r2SCAN shifted to the HSE06 gap gives O5Si2Sr (Cmce) a refractive index at 589 nm (along a) of 1.77, a refractive index at 589 nm (along b) of 1.78 and a refractive index at 589 nm (along c) of 1.76.
r2SCAN gives Fe15Pd (Pm-3m) a reflectance (450 nm) of 49 %, a reflectance (550 nm) of 53 %, a reflectance (633 nm) of 55 % and a reflectance (650 nm) of 55 %.
r2SCAN gives Ga3YZr (Cmcm) an interband ε2 (3 eV) of 12 and an interband ε2 (5 eV) of 10.
r2SCAN predicts that Ca3Ge2In3Pd (P-62m) has an elastic constant (C11) of 112 GPa, an elastic constant (C12) of 29.3 GPa, an elastic constant (C13) of 43.5 GPa, an elastic constant (C33) of 101 GPa and an elastic constant (C44) of 52.0 GPa.
r2SCAN predicts that BaAlSi (P63/mmc) has a mean Bader basin volume (Ba) of 29.4 Å³, a mean Bader basin volume (Al) of 15.7 Å³ and a mean Bader basin volume (Si) of 38.6 Å³.
r2SCAN+rVV10 shifted to the HSE06 gap gives C12H14O10 (P-1) an onset of direct absorption at 1 per μm of 4.18 eV, a calculated onset above band gap of 0.01 eV, an onset of direct absorption at 10 per μm of 4.24 eV, a direct absorption at 589 nm of 0.00 per μm and an efficiency of an ideal solar cell 0.5 μm thick by direct absorption of 0.0 %.
HSE06 gives Tl2TaCl6 (C2/m) a calculated least direct gap of 1.47 eV.
r2SCAN gives CrIrSiV (F-43m) a formation energy of -0.47 eV per atom.
r2SCAN predicts that GaO6SbSn (P-31c) has a bulk over shear modulus of 1.93, a longitudinal sound speed of 7.21 km/s, a transverse sound speed of 3.99 km/s, a mean sound speed of 4.45 km/s, a Debye temperature of 595 K and a minimum lattice thermal conductivity of 1.7 W/(m K).
r2SCAN gives Ti2TaPt5 (Ibam) a states at the Fermi level per eV per atom of its element (Ti 3d) of 0.73, a states at the Fermi level per eV per atom of its element (Ta 5d) of 0.58 and a states at the Fermi level per eV per atom of its element (Pt 5d) of 0.19.
r2SCAN predicts that FeRh9Ti2 (P4/mmm) has an electrons per atom (filled shells, Ti 3d) of 2.7, a band centre from the Fermi level (filled shells, Ti 3d) of -2.45 eV, an electrons per atom (filled shells, Fe 3d) of 6.4, a band centre from the Fermi level (filled shells, Fe 3d) of -3.57 eV, an electrons per atom (filled shells, Rh 4d) of 8.2 and a band centre from the Fermi level (filled shells, Rh 4d) of -2.87 eV.
r2SCAN gives AuBaZn (P6_3/mmc) a states at the Fermi level per eV per atom of its element (Ba 5d) of 1.02, a states at the Fermi level per eV per atom of its element (Au 5d) of 0.058 and a states at the Fermi level per eV per atom of its element (Zn 3d) of 0.005.
r2SCAN gives NiSrZn11 (C2/m) a quadrupole coupling size (Ni) of 3.92 MHz and a highest NQR line (Ni) of 1.97 MHz.
r2SCAN gives BaIn2Mg3 (P6_3/mmc) a quadrupole coupling size (In) of 102 MHz and a highest NQR line (In) of 17.0 MHz.
r2SCAN predicts that AuGaCr4S8 (F-43m) has a distance to the next valence band of its spin of 0.00 eV.
r2SCAN gives K3IrO3 (P63/mmc) a cohesive energy with spin-orbit coupling of 3.74 eV/atom.